{"compound": "Au3Cu3Ga", "space_group": "P6_3/m, no. 176", "system": "(0001) surface, film 4.5 angstroms in thickness", "method": "SevenNet-0 (machine-learned potential)", "surface energy [J/m2]": 0.7}
{"compound": "Fe5Co6Al", "space_group": "Immm, no. 71", "system": "(001) surface, film 11.9 angstroms in thickness", "method": "hybrid DFT (HSE06)", "remark": "doubtful: it includes the strain energy of another functional's geometry", "surface energy [J/m2]": 2.8}
{"compound": "Pd2NiAu", "space_group": "R-3m, no. 166", "system": "(11-20) surface, film 6.9 angstroms in thickness", "method": "EAM (force field)", "surface energy [J/m2]": 1.5}
{"compound": "CsCuS", "space_group": "Cmcm", "system": "(100) surface, 7.9 Å film", "method": "PET-OMat-S (machine-learned potential)", "surface energy [J/m2]": 0.3}
{"compound": "Ag3In", "space_group": "I4/mmm", "system": "(100) surface, 8.3 Å film", "method": "DFT (PBEsol)", "surface energy [J/m2]": 1.0}
{"compound": "V", "space_group": "Fd-3m, no. 227", "system": "(111) surface, film 9.9 angstroms in thickness", "method": "DFT (r2SCAN)", "surface energy [J/m2]": 2.9, "measured": "V (bcc, Im-3m): mean surface energy = 2.5 J/m²"}
{"compound": "La2Au6Al", "space_group": "P-3m1, no. 164", "system": "(11-20) surface, film 6.3 angstroms in thickness", "method": "WC", "remark": "doubtful: it includes the strain energy of another functional's geometry", "surface energy [J/m2]": 1.3}
{"compound": "Cd6S5Te", "space_group": "C2, no. 5", "system": "(100) surface, film 12.6 angstroms in thickness", "method": "DFT (PBEsol)", "surface energy [J/m2]": 0.4}
{"compound": "FePt3Ni4", "space_group": "Immm, no. 71", "system": "(010) surface, film 7.5 angstroms in thickness", "method": "SevenNet-0 (machine-learned potential)", "surface energy [J/m2]": 1.7}
{"compound": "Ca6Pd2Ge", "space_group": "P-62m", "system": "(10-10) surface, 6.7 Å film", "method": "hybrid DFT (HSE06)", "remark": "doubtful: it includes the strain energy of another functional's geometry", "surface energy [J/m2]": 0.6}
{"compound": "CdZn2STe2", "space_group": "Imm2, no. 44", "system": "(100) surface, film 12.6 angstroms in thickness", "method": "PBEsol+U", "remark": "doubtful: it includes the strain energy of another functional's geometry", "surface energy [J/m2]": 0.3}
{"compound": "WRu3", "space_group": "I4/mmm, no. 139", "system": "(100) surface, film 5.7 angstroms in thickness", "method": "DFT (PBEsol)", "surface energy [J/m2]": 3.6}
{"compound": "Li2CaBr4", "space_group": "C2/m, no. 12", "system": "(010) surface, film 8.5 angstroms in thickness", "method": "DFT (r2SCAN)", "surface energy [J/m2]": 0.3}
{"compound": "Ti4Ta4W3", "space_group": "C2/m, no. 12", "system": "(110) surface, film 8.9 angstroms in thickness", "method": "hybrid DFT (HSE06)", "remark": "doubtful: it includes the strain energy of another functional's geometry", "surface energy [J/m2]": 2.8}
{"compound": "Sc3Zr", "space_group": "P-6m2", "system": "(11-20) surface, 6.5 Å film", "method": "hybrid DFT (HSE06)", "remark": "doubtful: it includes the strain energy of another functional's geometry", "surface energy [J/m2]": 1.4}
{"compound": "V5Co", "space_group": "Cmmm, no. 65", "system": "(010) surface, film 18.3 angstroms in thickness", "method": "PET-OMat-S (machine-learned potential)", "surface energy [J/m2]": 2.9}
{"compound": "YAuAgIn", "space_group": "F-43m", "system": "(110) surface, 7.3 Å film", "method": "DFT (r2SCAN)", "surface energy [J/m2]": 1.0}
{"compound": "SnHgS2", "space_group": "P-3m1, no. 164", "system": "(11-20) surface, film 9.1 angstroms in thickness", "method": "rev-vdW-DF2", "surface energy [J/m2]": 0.5}
{"compound": "ScPtAgZn", "space_group": "F-43m, no. 216", "system": "(110) surface, film 6.8 angstroms in thickness", "method": "hybrid DFT (HSE06)", "remark": "doubtful: it includes the strain energy of another functional's geometry", "surface energy [J/m2]": 1.1}
{"compound": "CdO", "space_group": "I4/m, no. 87", "system": "(100) surface, film 9.0 angstroms in thickness", "method": "PBEsol+D3(BJ)", "surface energy [J/m2]": 0.5, "measured": "CdO (Fm-3m): mean surface energy = 0.5 J/m² (rough surface enthalpy from heat of dissolution of powder, heat of solution calorimetry)"}
{"compound": "CaCo2Si2N", "space_group": "I4/mmm, no. 139", "system": "(100) surface, film 7.4 angstroms in thickness", "method": "DFT (PBEsol)", "surface energy [J/m2]": 2.0}
{"compound": "RbK2Bi", "space_group": "P-6m2", "system": "(11-20) surface, 15.4 Å film", "method": "r²SCAN+D4", "surface energy [J/m2]": 0.3}
{"compound": "Ti5MoC6", "space_group": "C2/m, no. 12", "system": "(010) surface, film 9.1 angstroms in thickness", "method": "DFT (PBEsol)", "surface energy [J/m2]": 3.7}
{"compound": "Co2NiAl3", "space_group": "P3m1, no. 156", "system": "(11-20) surface, film 8.1 angstroms in thickness", "method": "DFT (PBEsol)", "surface energy [J/m2]": 1.8}
{"compound": "IrRhGe4", "space_group": "I4_1/amd, no. 141", "system": "(110) surface, film 4.2 angstroms in thickness", "method": "r²SCAN+SOC", "surface energy [J/m2]": 1.0}
{"compound": "YSc4AlN6", "space_group": "C2/m, no. 12", "system": "(100) surface, film 9.5 angstroms in thickness", "method": "DFT (r2SCAN)", "remark": "doubtful: the cell's symmetry or starting geometry may have kept it from a lower structure", "surface energy [J/m2]": 2.7}
{"compound": "Hf3C2", "space_group": "R-3m", "system": "(11-20) surface, 9.8 Å film", "method": "HISS", "remark": "doubtful: it includes the strain energy of another functional's geometry", "surface energy [J/m2]": 3.1}
{"compound": "UBi2O6", "space_group": "P-3m1, no. 164", "system": "(10-11) surface, film 9.5 angstroms in thickness", "method": "CHGNet 0.3.0 (machine-learned potential)", "surface energy [J/m2]": 0.3}
{"compound": "PtPd8Sn2", "space_group": "Immm, no. 71", "system": "(001) surface, film 5.9 angstroms in thickness", "method": "hybrid DFT (HSE06)", "remark": "doubtful: it includes the strain energy of another functional's geometry", "surface energy [J/m2]": 1.4}
{"compound": "Ni2Si", "space_group": "P4/nmm", "system": "(100) surface, 5.1 Å film", "method": "MACE-MPA-0 (machine-learned potential)", "surface energy [J/m2]": 1.9}
{"compound": "Ta2Co3Cu3", "space_group": "Cm, no. 8", "system": "(010) surface, film 3.6 angstroms in thickness", "method": "EAM (force field)", "surface energy [J/m2]": 2.1}
{"compound": "Fe2Sb3", "space_group": "R-3c", "system": "(10-11) surface, 5.2 Å film", "method": "AM05", "remark": "doubtful: it includes the strain energy of another functional's geometry", "surface energy [J/m2]": 0.6}